r2SCAN+rVV10 gives an SnS-type monolayer of SnSe (at +2% strain along the zigzag axis with the other axis held, in a form that is relaxed from a start with the two planes slid opposite ways, and the metals close together between the chalcogens, on the polar form's lattice) (remark: not checked against measurements) an energy difference ΔE relative to the polar phase of 242.26 meV per 4-atom cell.
DFT (LDA) gives a single layer of SnS-type GeS (at +4% biaxial strain, in a form that is relaxed from a start with the two planes slid opposite ways, and the metals close together between the chalcogens, on the polar form's lattice) (remark: not checked against measurements) an energy difference ΔE relative to the polar phase of 91.02 meV per 4-atom cell.